1. transfer of one O atom from adsorbed CH₃NC(CH₃)(O)NCH₃ to the Ru(10-15) surface to leave adsorbed Me-amd, Me-amd: N,N'-dimethylacetamidinate: RPBE//rev-vdW-DF2 (remark: not checked against measurements) reaction energy for separately adsorbed reactants and products -2.19 eV
2. adsorbate-free Mo(110), reaction AlMe2(OiPr) → AlMe(OiPr)* + Me* (dissociative adsorption), 1.12 nm² cell: rev-vdW-DF2//r²SCAN+rVV10 (remark: not checked against measurements) E(product) − E(separated reactants) -2.88 eV, E_rxn at the most stable site found (product vs. separated reactants) -3.05 eV